DFT results

Sc₃AsTe [P2₁/m, #11], Bi atom occupying a Sc lattice site (Bi(Sc)) (12-fold site), 1 in every 18 substituted by PBEsol -> DOS near EF (about ±0.4 eV) 0.769 states/eV per atom
W₂MoSiC₄ [P3m1, #156], neutral antisite Si on the Mo sublattice (Si(Mo)), simulation box of 32 atoms by r2SCAN -> DOS near EF (about ±0.4 eV) 0.456 states/eV per atom
Au4Ag3Bi [Pmma], Cd substituting for Au (site 1 of 2), 1 in 16 by mBEEF -> DOS near EF (about ±0.4 eV) 0.274 states/eV per atom
CaMg₄Sn₃ [P4/mmm, #123] by MS-PBEl -> DOS near EF (about ±0.4 eV) 0.240 states/eV per atom
SrCaMg₄Ag₈ [P4/mmm, #123] by r2SCAN+D4 -> DOS near EF (about ±0.4 eV) 0.349 states/eV per atom
A15 Nb₃Al by r2SCAN+SOC -> DOS near EF (about ±0.4 eV) 1.220 states/eV per atom
SrSi₂ [R3̄m, #166] by r2SCAN -> DOS near EF (about ±0.4 eV) 0.159 states/eV per atom
Ba₆AgN [R3̄, #148], neutral H interstitial defect (Hᵢ), simulation box of 32 atoms by HSE06 -> DOS near EF (about ±0.4 eV) 0.847 states/eV per atom
Sr₂Ca₂Zn₃ [R3̄m, #166], neutral Ca self-interstitial (Caᵢ), simulation box of 28 atoms by vdW-DF-C09 -> DOS near EF (about ±0.4 eV) 0.739 states/eV per atom
Hf₂ZrS₄Te₂ [P3m1, #156], neutral vacancy on the Zr sublattice (V(Zr)), simulation box of 36 atoms by r2SCAN -> DOS near EF (about ±0.4 eV) 0.185 states/eV per atom
Sr3Ag2 [R-3] by r2SCAN -> DOS near EF (about ±0.4 eV) 0.719 states/eV per atom
TiTaCu [P4/nmm] by vdW-DF2 -> DOS near EF (about ±0.4 eV) 0.929 states/eV per atom